Computed values

## (110) tetragonal MgY₂Au surface in P4/mmm, No. 123, 7.8 Å thin film
r²SCAN results
average nearest-neighbor distance ⟨dNN⟩: 3.072 Å
vertical distance between the film's topmost and bottommost nuclei: 5.306 Å
shortest interatomic distance: 2.950 Å

## (112̄0) trigonal MgCd₃Se₃Te surface in P3m1, No. 156, 8.7 Å thin film
r²SCAN results
surface energy γ: 0.31 J/m^2

## monoclinic NaNbS₆ in Cc, No. 9
MGGAC results
computed widest band gap in the vicinity of the Fermi level: 2.116 eV
computed electronic gap between occupied and empty levels: 2.116 eV

## (001) cubic Nb₄SbSe₈ surface in F4̄3m, No. 216, 5.3 Å thin film
HSE06 results
computed band gap Eg: 0.00 eV

## (112̄0) rhombohedral PrAlH₆ surface in R3̄m, No. 166, 9.4 Å thin film
HSE03 results
electron affinity: 3.19 eV

## (100) monoclinic TaNi₅ surface in C2/m, No. 12, 7.6 Å thin film
r²SCAN results
computed band gap Eg: 0.00 eV

## (001) tetragonal ScZr₈ surface in I4/mmm, No. 139, 4.4 Å thin film
HSE06 results
computed band gap Eg: 0.00 eV

## Al3N2P in I-4m2, neutral P vacancy, 54-atom cell
PBEsol results
electronic density of states near the Fermi level (within about 0.4 eV): 0.125 states/eV per atom